cubic AlSc in #221, K impurity, rich limits set by the pure elements or spontaneous vacancies, ignoring other compounds by DFT (r2SCAN) (remark: this method missed its lab check; may not be converged with the cell's size; this route is in doubt) -> equilibrium Ea for Sc-vacancy-assisted diffusion from the ground-state site, Sc-rich 2.98 eV, equilibrium Ea for Sc-vacancy-assisted diffusion from the ground-state site, Al-rich 2.00 eV